Calculated properties

MgLi2SiSe3S (Cm); DFT-HSE06; calculated band-gap energy: 3.47 eV
Ba2MgS2Br2 (Fmmm); DFT-r2SCAN; calculated band-gap energy: 2.94 eV
Sr4Ca3Au2 (C2/m); DFT-HSE06; calculated band-gap energy: 0.00 eV
YAgSe2 (P212121), (001) surface, 13.6 Å film; HSE03; calculated band-gap energy: 2.00 eV